Simulation summary

orthorhombic calcium tantalum oxynitride (Pmc2_1, No. 26) by DFT-r2SCAN -> quadrupole coupling size (N) 1.41 MHz, highest NQR line (N) 1.20 MHz
CsHgIBr2 (P21/m) by r²SCAN+rVV10 -> quadrupole coupling size (I) 1165 MHz, highest NQR line (I) 349 MHz